Calculated properties

trigonal RbCrVO3F3 in P3 / Boltzmann equation in the hybrid HSE06 / off-diagonal share of the phonon thermal conductivity at room temperature calculated with HSE06: 9.00 % / mean phonon Γ/ω (HSE06, 300 K): 2.6 %
tetragonal Na2LiMg2In3 in P-4m2 / r2SCAN / calculated density: 4.08 g cm⁻³ / cohesive energy: 1.97 eV atom⁻¹ / total DOS at the Fermi energy: 0.182 per eV per atom